Calculated properties

rev-vdW-DF2 predicts that Ti₃HfSi₄ [Pm] has a V/N of 15.4 Å³/atom.
HSE03 gives Th₂PO₂I [P4mm] a theoretical direct band gap of 0.832 eV.